First-principles data

compound  symmetry  system  theory  remark  result
Ta5B2Si  Fmmm  Sn substituting for Si, 1 in 4  WC  -  density of states within about 0.4 eV of the Fermi energy 0.344 states/eV per atom
Cd2SnGeAs4  I-4  (100) surface, 15.1 Å film  DFT-PBEsol  -  surface formation energy 0.61 J m-2
Pd5Te2  C2/m  -  hybrid DFT (HSE06)  -  calculated energy gap 0.00 eV
Rh5Sc2P2  P4/mmm  neutral point defect B_i, 36-atom host supercell, chemical potentials taken from the elemental phases  hybrid DFT (HSE06)  doubtful: it includes the strain energy of another functional's geometry  formation energy 0.83 eV
AuN2Te  P-1  -  PET-OMat-S+D3(BJ) (machine-learned potential)  -  atomic volume 26.6 Å³/atom
AlIn7PAs7  Pmm2  neutral point defect v_As (site 2 of 7), calculated in a cell of 32 atoms  DFT (r2SCAN)  -  calculated largest gap near EF 0.219 eV; calculated HOMO-LUMO energy gap ΔEHL 0.000 eV
Al3AgTi  R3m  neutral point defect v_Al (next to 3 Ag and 9 Al), 35-atom host supercell, chemical potentials taken from the elemental phases  DFT (r2SCAN)  -  formation energy 1.07 eV
ordered PbSe0.375Te0.625  P-4m2  neutral point defect v_Te (site 4 of 4), calculated in a cell of 32 atoms  hybrid DFT (HSE06)  -  calculated HOMO-LUMO energy gap ΔEHL 0.000 eV
CdMn3Ge2  P6/mmm  -  DFT-PBEsol  -  atomic volume 15.7 Å³/atom
BiPt4Sb3Se4  Cm  -  DFT (r2SCAN)  -  PtSbSe–PtBiSe mixing energy (Pmn21 endmembers as reference) -3.099 meV per atom
(100)-oriented GaAuCa surface  C2/m  7.7 Å thick film  HSEsol  -  work function 2.92 eV
Ru4YP2  P4_2/mnm  -  v2-sregTM  -  density of states within about 0.4 eV of the Fermi energy 0.750 states/eV per atom